Calculated properties

Ta2N2PCl (Pc), (010) in-plane biaxial strain of -2%
functional: PBE
longest distance from P to its first shell of neighbours: 2.517 Å
strain normal to the (010) plane: 1.220 %

ordered In0.8Al0.2P (Imm2), under an applied pressure of 4 GPa
functional: PBE
longest distance from P to its first shell of neighbours: 2.538 Å
change in volume: -5.315 %

GaPN2O (Cm), +1.5% biaxial strain in the (001) plane
functional: PBEsol
longest distance from P to its first shell of neighbours: 1.686 Å
strain normal to the (001) plane: -0.471 %

MnCoP (Pnma), -0.75% biaxial strain in the (001) plane
functional: PBE
longest distance from P to its first shell of neighbours: 2.507 Å
strain normal to the (001) plane: 0.531 %

Mg3PAs (Pmm2), +1% biaxial strain in the (001) plane
functional: PBEsol
longest distance from P to its first shell of neighbours: 2.654 Å
strain normal to the (001) plane: -0.569 %

ordered NbAs0.5P0.5 (Imm2), (001) in-plane biaxial strain of -2.25%
functional: PBEsol
longest distance from P to its first shell of neighbours: 2.515 Å
strain normal to the (001) plane: 2.415 %

Mg2Zn2Si4P3N5 (P1), uniaxially strained by +2% along [100]
functional: PBE
longest distance from P to its first shell of neighbours: 2.404 Å
mean transverse strain: -0.506 %

Ga2Al2N2AsP (P2), (001) in-plane biaxial strain of +1%
functional: r2SCAN
longest distance from P to its first shell of neighbours: 2.321 Å
strain normal to the (001) plane: -0.900 %